[r2SCAN, from the Fermi surface] tetragonal HMgMn2 [I-4m2]: average plasma frequency ω_p = 4.73 eV
[r2SCAN, from the Fermi surface] Mn2Pt4P [I4/mmm]: average plasma frequency ω_p = 3.89 eV
[r2SCAN, from the Fermi surface] hexagonal PaRuSn [P-62m]: average plasma frequency ω_p = 1.79 eV
[r2SCAN, from the Fermi surface] orthorhombic AlGeY [Cmcm]: average plasma frequency ω_p = 4.17 eV
[r2SCAN+rVV10, from the Fermi surface] Ca2ZnN [Cmcm]: average plasma frequency ω_p = 3.05 eV
[r2SCAN, from the Fermi surface] tetragonal Pt4Si [P4/nmm]: average plasma frequency ω_p = 5.30 eV
[r2SCAN, from the Fermi surface] orthorhombic Ge2LaLi [Pnma]: average plasma frequency ω_p = 2.02 eV
[r2SCAN, from the Fermi surface] MgAu2Ga [Fm-3m]: average plasma frequency ω_p = 7.88 eV